Computed values

Task: estimate the r²SCAN+D3(BJ) result for a sheet of WMoS3Se [Cm] (3 layers) (remark: doubtful).
Answer: electron affinity (EA) 5.15 eV

Task: estimate the HSE06@PBE result for the (111) surface of Cs2ZrI6 [Fm-3m] (6.7 Å film).
Answer: electron affinity (EA) 3.05 eV

Task: estimate the DFT (PBEsol) result for the (100) surface of orthorhombic MgGeN2 [Pna21] (8.3 Å film).
Answer: electron affinity (EA) 3.53 eV

Task: estimate the DFT (PBEsol) result for Li<sub>2</sub>PbGeS<sub>4</sub> (100) [#121] (slab thickness = 6.5 Å).
Answer: electron affinity (EA) 4.27 eV

Q: What does r²SCAN+rVV10 give for Pb<sub>2</sub>SSe (11-20) [#166] (slab thickness = 8.6 Å)?
A: The electron affinity (EA) is 3.40 eV.

Q: What does DFT (LDA) give for a sheet of BiSbSeTe2 [R3m] (2 layers) (remark: doubtful)?
A: The electron affinity (EA) is 4.74 eV.

Task: estimate the DFT (LDA) result for a sheet of BiSbSe2Te [R3m] (1 layer) (remark: doubtful).
Answer: electron affinity (EA) 4.66 eV

Q: What does revTPSS give for AsP (11-20) [#160] (slab thickness = 5.4 Å)?
A: The electron affinity (EA) is 4.71 eV.

Q: What does HSE06@PBE give for Ga<sub>2</sub>AlN<sub>3</sub> (11-20) [#156] (slab thickness = 7.9 Å)?
A: The electron affinity (EA) is 3.51 eV.

Q: What does DFT (r2SCAN) give for SnSiO<sub>4</sub> (010) [#65] (slab thickness = 9.8 Å)?
A: The electron affinity (EA) is 5.23 eV.

Task: estimate the rev-vdW-DF2 result for Hg<sub>2</sub>Zn<sub>3</sub>S<sub>5</sub> (11-20) [#160] (slab thickness = 5.9 Å).
Answer: electron affinity (EA) 4.33 eV

Q: What does HSE06@PBE give for IrSbTe (100) [#29] (slab thickness = 12.8 Å)?
A: The electron affinity (EA) is 4.50 eV.